According to HSE06+D3, 2H-tungsten diselenide (+4.5% shear strain between [11-20] and [0001]) has a wavenumber of the lowest-lying optical phonon at the Brillouin zone centre (negative if imaginary) of 16.09 cm⁻¹.
At the GGA-PBEsol level, In4N2PSb in P3m1 (-1% biaxial strain in the (0001) plane) shows a wavenumber of the lowest-lying optical phonon at the Brillouin zone centre (negative if imaginary) of 20.78 cm⁻¹.
At the HSEsol level, Cu2SiSe3 in Imm2 shows a wavenumber of the lowest-lying optical phonon at the Brillouin zone centre (negative if imaginary) of 54.39 cm⁻¹.
According to r²SCAN, ordered PbGe0.5Sn0.5 in P3m1 (-0.8% biaxial strain in the (0001) plane) has a wavenumber of the lowest-lying optical phonon at the Brillouin zone centre (negative if imaginary) of 20.07 cm⁻¹.